Compound, System, Theory, Remark, Result
NH₃(ads) → NH₂(ads) + H(ads) on Mo(110) at a NH precoverage of 7.1 nm⁻², simulation cell of 1.12 nm² in the surface plane, optB88-vdW//rev-vdW-DF2, the same calculation in rev-vdW-DF2 missed its lab check on clean surfaces' barriers; the layer rearranges into a lower form than its reference; the layer has a lower arrangement that the search missed; counts from the reactant's rearranged layer; the search may have missed a lower arrangement of the layer, activation barrier from the adsorbed reactant 0.68 eV
reaction Ru(tmm)* → Ru(CH2C(CH)CH2)* + H* on Ru(0001) precovered with 11.8 O per nm², "1.02 nm² cell, tmm: trimethylenemethane", RPBE//rev-vdW-DF2, "the layer rearranges into a higher form than its reference, and a lower one may exist", activation barrier from the adsorbed reactant 1.95 eV; reverse activation barrier from the separately adsorbed products 0.52 eV
dissociation of adsorbed NCCN into 2 adsorbed CN on Rh(111), -, RPBE//rev-vdW-DF2, -, activation barrier from the adsorbed reactant 1.05 eV
forward step Ni(CH₃N(CH₃)CHCH(CH₃)O)* → Ni* + CH₃N(CH₃)CHCH(CH₃)O* on the mixed Ni/Si-terminated NiSi(111) surface, -, optB88-vdW//rev-vdW-DF2, the same calculation in rev-vdW-DF2 missed its lab check, activation barrier from the adsorbed reactant 0.75 eV
the reaction SiH2Cl* → SiHCl* + H* on Si-terminated TiSi(210) (axes b < c < a), -, optB88-vdW//rev-vdW-DF2, the same calculation in rev-vdW-DF2 missed its lab check, activation barrier from the adsorbed reactant 0.38 eV
*Ni(CH₂CHCH₂)(CH₂CCH₂) → *Ni(CH₂CHCH₂) + *CH₂CCH₂ on the Si-terminated (111) facet of NiSi₂, -, rev-vdW-DF2, this method missed its lab check, activation barrier from the adsorbed reactant 0.66 eV
*CH₃N(CH)CH₂CH₂N(CH₃)CH₃ → *CH₃N(CH)CH₂CH₂N(CH₂)CH₃ + *H on the Al/Co-terminated CoAl(110) facet, -, RPBE//rev-vdW-DF2, -, activation barrier from the adsorbed reactant 1.34 eV
formation of surface-bound cyclopentadienyl and SiCl from adsorbed cyclo[CH(SiCl)CHCHCHCH] on the Ni termination of δ-Ni₂Si(100) (lattice constants b < a < c), -, rev-vdW-DF2, this method missed its lab check, activation barrier from the adsorbed reactant 0.65 eV
reaction Rh(CH₂CHCH₂)₂* → Rh(CH₂CHCH₂)* + CH₂CHCH₂* on Si-terminated MnP-type RhSi(011) (axes b < a < c), -, rev-vdW-DF2, this method missed its lab check, activation barrier from the adsorbed reactant 0.49 eV
elementary step CH₃CH* + * → CH₃* + CH* on Ir(111), -, rev-vdW-DF2, this method missed its lab check, activation barrier from the adsorbed reactant 0.89 eV
"CH₃CH* → CH₃* + CH* on TaN(10-11) (ε phase, N-term.)", -, optB88-vdW//rev-vdW-DF2, the same calculation in rev-vdW-DF2 missed its lab check, activation barrier from the adsorbed reactant 0.58 eV
the reaction CH3C(C)CH* → CH3CCH* + C* on Al/Ni-terminated NiAl(110), -, optB88-vdW//rev-vdW-DF2, the same calculation in rev-vdW-DF2 missed its lab check, activation barrier from the adsorbed reactant 1.06 eV
the reaction CFO* → CO* + F* on W(110), -, r2SCAN+rVV10//rev-vdW-DF2, the same calculation in rev-vdW-DF2 missed its lab check, activation barrier from the adsorbed reactant 0.27 eV
SiH₂N(CH₃)₂(ads) → SiHN(CH₃)₂(ads) + H(ads) on Si-terminated Mo₅Si₃(110), -, RPBE//rev-vdW-DF2, "the barrier may be too low, as DFT didn't follow the whole path", activation barrier from the adsorbed reactant 0.70 eV
"Cl loss from SiClF₃* to give SiF₃* and Cl* on Si-terminated C49-TiSi₂(021) (a axis shortest, b axis longest)", -, r2SCAN+rVV10//rev-vdW-DF2, the same calculation in rev-vdW-DF2 missed its lab check; the saddle is mainly another motion than the bond's breaking, activation barrier from the adsorbed reactant 0.42 eV; energy of the transition state relative to the gas-phase reactant 0.16 eV
*NH₂ → *NH + *H on the Al/Ir-terminated IrAl(110) facet, -, rev-vdW-DF2, this method missed its lab check, activation barrier from the adsorbed reactant 1.00 eV